Simulation summary

When W6PtGa (Pm-3) is calculated with HISS+SOC, the cell volume per atom is 15.3 Å^3/atom.
We ran PBEsol on IrCuPt4 (I422) (remark: without LO-TO splitting) and found that its highest optical phonon frequency at Γ is 321 cm^-1.
We ran PET-MAD-S 1.6+D3(BJ) (machine-learned potential) on Hf4PtS6Se4 (P3m1) and found that its shear modulus (VRH average) is 24.22 GPa, its isotropic Young's modulus in the Voigt–Reuss–Hill (VRH) scheme is 59.78 GPa, its stiffness matrix element C11 is 134.6 GPa, its stiffness matrix element C12 is 29.50 GPa, its stiffness matrix element C13 is 11.22 GPa and its stiffness matrix element C33 is 35.84 GPa.
We ran rigid-ion Morse (force field) on titanium orthosilicate (P63mc) and found that its cell volume per atom is 20.0 Å^3/atom.
When Na2CuSbS4 (I-42m) is calculated with r²SCAN+SOC (remark: doubtful), the hole eff. mass (directional harmonic avg.) is 0.992 m0.
We ran r2SCAN on K2GaF5 (P4/mmm) and found that its static dielectric constant is 6.1.
When Na2PbHgCl6 (R3) is calculated with PBEsol, the stiffness matrix element C33 is 34.86 GPa, the stiffness matrix element C44 is 8.69 GPa, the maximum zone-centre vibrational frequency of the computational cell is 238.6 cm^-1, the isotropic Poisson ratio (VRH) is 0.372, the polycrystalline longitudinal sound velocity is 2.968 km/s and the transverse sound velocity v_t of the polycrystalline aggregate is 1.340 km/s.
When Al2Ga3P3Se3 (Pm) is calculated with rSCAN, the calculated bandgap energy is 1.28 eV.
We ran HSE06+BSE on β-Y2Si2O7 (C2/m) and found that its exciton binding energy (lowest direct state) is 0.802 eV and its n(589 nm) with excitonic effects is 1.764. Measurements on Y2Si2O7 (phase not stated) find a refractive index of 1.744 (at 589 nm, greatest principal value).
When ScAgTe2 (P-421m) is calculated with PET-OMAD-S (machine-learned potential) (remark: without LO-TO splitting), the highest optical phonon frequency at Γ is 205 cm^-1.
We ran N12 on HfTa2Mo (P4/mmm) (on the lattice of TiTa2Mo) and found that its calculated bandgap energy is 0.00 eV.
We ran DD-r²SCANH on Tl3VSe4 (I-43m) and found that its calculated bandgap energy is 2.57 eV.